DFT results

| Crystal | Functional | Centroid of the occupied platinum d states [eV] |
|---|---|---|
| D024 HfPt3 | DFT-r2SCAN | -3.86 |